DFT results

At the HSE06 level, a germanium-on-magnesium substitution (GeMg) in MgAl₂O₄ (#141) (site fraction 1/4) (remark: doubtful: it includes the strain energy of another functional's geometry) shows a substitution energy of 6.11 eV.